The (100) face of LaO₈Si₂Ta (I-4m2) (d_slab = 6.9 Å) was studied in PBEsol, where its specific surface energy equals 0.54 J/m2.

Within PBE, the (110) face of MoSi₄Ti (F222) (d_slab = 6.1 Å) is found to have a DOS near EF (about ±0.2 eV) of 0.610 states/eV per atom.